Simulation summary

With GGA-PBEsol, we obtain for Sr3Sc2O6 [I4/mmm] (+2.4% biaxial strain in the (001) plane) an average in-plane stress (tensile positive) of 5.271 GPa.
With r2SCAN+rVV10, we obtain for orthorhombic boron nitride [Fmm2] (-2% (010) biaxial strain) an average in-plane stress (tensile positive) of -24.94 GPa.
Calculations on tetragonal tungsten(VI) oxide [P4̄2₁m] (-2.25% (100) biaxial strain) with r²SCAN (remark: doubtful: two programs disagree under PBEsol) yield an average in-plane stress (tensile positive) of -2.178 GPa.
Calculations on trigonal In₄N₂PSb [P3m1] (-2% (0001) biaxial strain) with GGA-PBEsol yield an average in-plane stress (tensile positive) of -2.276 GPa.